First-principles data

Formula & Space group & System & Theory & Remark & Result \\
\hline
FeCl4 (iron(IV) chloride) & No. 65 & neutral missing Cl atom (2-fold site), 40-atom cell & r²SCAN+rVV10 & doubtful: the moment doesn't fit the electron count, so bands are partly filled on this k-mesh & calculated energy separation between the highest filled and lowest empty states 0.000 eV \\
BaSb2B2O7 & No. 155 & Ge incorporated on the Sb sublattice, 1 in 8 & HSE06 & - & calculated energy separation between the highest filled and lowest empty states 2.002 eV; total spin magnetic moment of the cell 1 Bohr magnetons; largest on-site spin moment 0.122 Bohr magnetons \\
stannite-type Cu2ZnSiTe4 & - & Mo incorporated on the Zn sublattice, 1 in 4 & HSE06 & doubtful: the moment doesn't fit the electron count, so bands are partly filled on this k-mesh & calculated energy separation between the highest filled and lowest empty states 0.000 eV; total spin magnetic moment of the cell 2.25 Bohr magnetons; largest on-site spin moment 1.893 Bohr magnetons \\
In2Ga2P3As & No. 38 & neutral missing Ga atom (next to 4 P), 32-atom cell & HSE06 & - & calculated energy separation between the highest filled and lowest empty states 0.000 eV \\